Computed values

iridium (111) surface, bare before adsorption, with 7.9 × 10¹⁴ Cl atoms/cm² adsorbed, 0.76 nm^2 surface supercell by r2SCAN+rVV10 (remark: this method missed its lab check on level shifts) -> work function 6.03 eV, ΔWF vs. unmodified surface 0.38 eV